Computed values

We ran PET-MAD-S 1.6+D3(BJ) (machine-learned potential) on ordered InSe$_{0.75}$S$_{0.25}$ (Cm, monoclinic) (+3% biaxial strain in the (100) plane, other dimensions held) and found that its energy relative to the unstrained cell is 15.05 meV/atom and its mean in-plane stress, positive in tension is 2.547 GPa.
We ran PET-MAD-S 1.6 (machine-learned potential) on SrLaGaO$_{4}$ (strontium lanthanum gallate) (I4mm, tetragonal) (-1.5% biaxial strain in the (100) plane) and found that its energy relative to the unstrained cell is 5.331 meV/atom and its mean in-plane stress, positive in tension is -4.392 GPa.
We ran MACE-MPA-0 (machine-learned potential) on Pb$_{3}$ZrTi$_{2}$O$_{9}$ (P4mm, tetragonal) (+0.8% uniaxial strain along [001]) and found that its energy relative to the unstrained cell is 0.071 meV/atom and its uniaxial stress, positive in tension is 0.202 GPa.
When Ge4SSe7 (C2) (+1.5% biaxial strain in the (010) plane) is calculated with PBE+D3(BJ) (remark: doubtful: it relaxed to a cell whose proportions differ from the given one's by over 8%), the energy relative to the unstrained cell is 2.103 meV/atom and the mean in-plane stress, positive in tension is 0.840 GPa.
When defect chalcopyrite HgGa2S4 (I-4) (+1% biaxial strain in the (001) plane) is calculated with GGA-PBEsol, the energy relative to the unstrained cell is 0.539 meV/atom and the mean in-plane stress, positive in tension is 0.461 GPa.
We ran PET-OMAD-S (machine-learned potential) on ordered CdSe$_{0.5}$Te$_{0.5}$ (R-3m, rhombohedral) (+2.4% uniaxial strain along [0001], other dimensions held) and found that its energy relative to the unstrained cell is 3.464 meV/atom and its uniaxial stress, positive in tension is 1.800 GPa.
When K$_{4}$HgCS (R3m, rhombohedral) (-2% biaxial strain in the (0001) plane) is calculated with GGA-PBEsol, the energy relative to the unstrained cell is 4.569 meV/atom and the mean in-plane stress, positive in tension is -0.939 GPa.
We ran LDA on rock-salt NaF (Fm-3m) (+2% uniaxial strain along [110], other dimensions held) and found that its energy relative to the unstrained cell is 1.484 meV/atom and its uniaxial stress, positive in tension is 2.049 GPa.
When hexagonal diamond silicon (P6$_{3}$/mmc, hexagonal) (+3.6% biaxial strain in the (0001) plane, other dimensions held) is calculated with SevenNet-0 (machine-learned potential), the energy relative to the unstrained cell is 32.67 meV/atom and the mean in-plane stress, positive in tension is 6.439 GPa.
When Cs$_{2}$TiF$_{6}$ (cesium hexafluorotitanate) (P-3m1, trigonal) (-0.75% biaxial strain in the (0001) plane) is calculated with PET-OMat-S+D3(BJ) (machine-learned potential), the energy relative to the unstrained cell is 0.385 meV/atom and the mean in-plane stress, positive in tension is -0.448 GPa.
We ran GGA-PBEsol on RuCoNiSi6 (P3m1) (+3% biaxial strain in the (0001) plane) (remark: doubtful) and found that its energy relative to the unstrained cell is 19.27 meV/atom.
When BaHfFe2Si2 (P4mm) (+1.6% biaxial strain in the (100) plane, other dimensions held) is calculated with SevenNet-0 (machine-learned potential), the energy relative to the unstrained cell is 3.741 meV/atom and the mean in-plane stress, positive in tension is 1.884 GPa.
When TiZr$_{2}$Ta$_{5}$Si$_{4}$ (Cmm2, orthorhombic) (-3% uniaxial strain along [010], other dimensions held) is calculated with PET-MAD-S 1.6 (machine-learned potential), the energy relative to the unstrained cell is 14.87 meV/atom and the uniaxial stress, positive in tension is -9.631 GPa.
We ran PET-OMat-S (machine-learned potential) on SrScCu$_{10}$ (P6/mmm, hexagonal) (+3% uniaxial strain along [0001], other dimensions held) and found that its energy relative to the unstrained cell is 6.905 meV/atom and its uniaxial stress, positive in tension is 4.765 GPa.
We ran GGA-PBEsol on Cu$_{2}$TlSe$_{2}$O$_{10}$ (C2/m, monoclinic) (+3% biaxial strain in the (001) plane, other dimensions held) (remark: doubtful) and found that its energy relative to the unstrained cell is 2.976 meV/atom and its mean in-plane stress, positive in tension is 1.566 GPa.
When TlTaS3 (Pnma) (+2.25% uniaxial strain along [100]) is calculated with GGA-PBEsol, the energy relative to the unstrained cell is 0.652 meV/atom and the uniaxial stress, positive in tension is 0.494 GPa.
We ran GGA-PBE on ordered NaBr$_{0.25}$Cl$_{0.75}$ (Pm-3m, cubic) (+3% biaxial strain in the (001) plane) and found that its energy relative to the unstrained cell is 5.062 meV/atom and its mean in-plane stress, positive in tension is 1.241 GPa.
When NbMo$_{5}$N$_{6}$ (C2/m, monoclinic) (-3% uniaxial strain along [001]) is calculated with PET-OMat-S (machine-learned potential), the energy relative to the unstrained cell is 17.89 meV/atom and the uniaxial stress, positive in tension is -18.99 GPa.
When CoCuSn2 (P-6m2) (-3% uniaxial strain along [11-20]) is calculated with PET-MAD-S 1.6 (machine-learned potential), the energy relative to the unstrained cell is 2.555 meV/atom and the uniaxial stress, positive in tension is -1.640 GPa.
When IrPd2Au3 (C2/m) (-2.4% biaxial strain in the (100) plane) is calculated with PET-OMAD-S (machine-learned potential), the energy relative to the unstrained cell is 13.55 meV/atom and the mean in-plane stress, positive in tension is -5.541 GPa.
We ran Tersoff (force field) on GeSi9 (Cm) (+1% uniaxial strain along [010]) and found that its energy relative to the unstrained cell is 0.908 meV/atom and its uniaxial stress, positive in tension is 1.422 GPa.
When Ti$_{2}$TaNi$_{2}$PdGe$_{3}$ (Amm2, orthorhombic) (+1.5% biaxial strain in the (001) plane) is calculated with vdW-DF, the energy relative to the unstrained cell is 5.561 meV/atom and the mean in-plane stress, positive in tension is 3.578 GPa.
We ran PBE+D3(BJ) on a sheet of GaS (+1% uniaxial strain in its plane, at right angles to a shortest lattice vector) and found that its energy relative to the unstrained cell is 0.592 meV/atom and its uniaxial stress, positive in tension is 0.809 N/m.
We ran optB86b-vdW on PbSnSSe (Pmm2, orthorhombic) (-2.25% biaxial strain in the (001) plane) and found that its energy relative to the unstrained cell is 8.782 meV/atom and its mean in-plane stress, positive in tension is -2.286 GPa.
We ran SevenNet-0 (machine-learned potential) on R-phase bismuth ferrite (+1.5% biaxial strain in the (0001) plane, other dimensions held) and found that its energy relative to the unstrained cell is 4.225 meV/atom and its mean in-plane stress, positive in tension is 3.435 GPa.
We ran LDA on a sheet of ordered GeS$_{0.5}$Se$_{0.5}$ (+2% uniaxial strain along a shortest lattice vector) and found that its energy relative to the unstrained cell is 1.735 meV/atom and its uniaxial stress, positive in tension is 0.741 N/m.
When B1 magnesium selenide (+1.2% biaxial strain in the (111) plane) is calculated with MACE-MPA-0 (machine-learned potential), the energy relative to the unstrained cell is 2.463 meV/atom and the mean in-plane stress, positive in tension is 1.548 GPa.
We ran PET-MAD-S 1.6 (machine-learned potential) on InAlO$_{3}$ (R32, rhombohedral) (+2% biaxial strain in the (10-10) plane, other dimensions held) and found that its energy relative to the unstrained cell is 11.89 meV/atom and its mean in-plane stress, positive in tension is 8.571 GPa.
We ran SevenNet-0 (machine-learned potential) on Pb$_{2}$FeNbO$_{6}$ (P4/mmm, tetragonal) (-0.5% biaxial strain in the (100) plane) and found that its energy relative to the unstrained cell is 0.558 meV/atom and its mean in-plane stress, positive in tension is -1.347 GPa.
When ordered Mg$_{0.5}$Zn$_{0.5}$SiO$_{3}$ (Cm, monoclinic) (+0.5% biaxial strain in the (100) plane) is calculated with GGA-PBEsol, the energy relative to the unstrained cell is 0.446 meV/atom and the mean in-plane stress, positive in tension is 1.542 GPa.
When rhombohedral graphite (carbon) (+1% biaxial strain in the (0001) plane) is calculated with rev-vdW-DF2, the energy relative to the unstrained cell is 6.012 meV/atom and the mean in-plane stress, positive in tension is 11.84 GPa.
We ran MACE-MPA-0 (machine-learned potential) on Mg$_{14}$CuMnO$_{16}$ (P4/mmm, tetragonal) (-0.8% biaxial strain in the (001) plane) and found that its energy relative to the unstrained cell is 1.018 meV/atom and its mean in-plane stress, positive in tension is -2.160 GPa.